DFT results

When Al2InB2N5 [No. 44] (uniaxial strain ∥ [001]: -1.5%) is calculated with MACE-MPA-0+D3(BJ) (machine-learned potential), the volume per atom is 9.1 Å³ per atom.
We ran PBEsol+D3(BJ) on LiICl2 [No. 194] and found that its calculated lowest direct bandgap is 0.468 eV.
When Sn2PtCdO6 [No. 65] (at 3 gigapascals) is calculated with r2SCAN meta-GGA, the wavenumber of the lowest-lying optical phonon at the Brillouin zone centre (negative if imaginary) is 69.06 cm⁻¹.
We ran DFT (PBEsol) on Cd3Mg2S5 [No. 44] (+2% (100) biaxial strain) and found that its static dielectric constant κ is 8.6.